Simulation summary

AlMe2(OiPr) adsorbed on bare Rh(111), coverage 1.01 per nm², intact by r2SCAN+rVV10 (remark: partly dissociated, with a bond stretched by over 18%; at best metastable, as a reacted form is lower in r2SCAN+rVV10) -> surface distortion energy 0.22 eV, adsorbate preparation energy 2.55 eV, interaction energy of the strained adsorbate and surface in the distortion/interaction analysis -5.50 eV, ΔEc,nl on adsorption (nonlocal dispersion term) -0.77 eV
process WHF4(g) + e⁻ → WHF3(g) + F⁺(g) + 2e⁻ by r2SCAN-D4//ωB97X-D3(BJ) (remark: not checked against measurements) -> thermodynamic energy threshold E_thr at 0 K 22.65 eV